DFT results

According to r2SCAN+rVV10, a Mg1 Mn1 O6 Sc2(11-20) slab (space group R-3) (7.9-Å-thick slab) has a largest single-site spin moment (m_max) of 2.621 μB.